gas-phase dissociation SnMe3(acac) → SnMe3 + acac, acac: acetylacetonato / B2GP-PLYP-D3(BJ)//ωB97X-D3(BJ) (remark: not checked against measurements) / bond dissociation energy D_0 3.39 eV